Calculated properties

Task: estimate the HSE06 on r2SCAN geometries result for an O atom (of a hydroxyl; neighbours Ga at 1.92 Å (which has 4 O), In at 2.24 Å (5 O), In at 2.27 Å (6 O); H at 1.041 Å; 1.04 Å from the defect) at interstitial H (charge -1; as a hydroxyl; nearest metals Ga at 2.3 Å, Zn at 2.5 Å, In at 2.6 Å, In at 2.8 Å and Zn at 2.8 Å) in a-InGaZnO (In:Ga:Zn = 3:1:2) (remark: such values missed their lab check; a learned potential made the glass; it may ionize in a larger cell; metals trap two of the electrons, and in HSE06 such forms are almost never as stable as charge +1).
Answer: ¹⁷O C_Q -2.92 MHz and ηQ 0.83

Task: estimate the ωB97M-V//ωB97X-D3(BJ) result for the reactant complex of the gas-phase reaction MoH2Cp2 + HOSiH2OSiH2OH → MoH(OSiH2OSiH2OH)Cp2 + H2 (singlet; path: direct proton transfer from the second OH; second reactant: a molecular model of a pair of neighbouring silanols; surface modeled: silica) (remark: not checked against measurements).
Answer: enthalpy relative to the separated reactants at 298 K -58.8 kJ/mol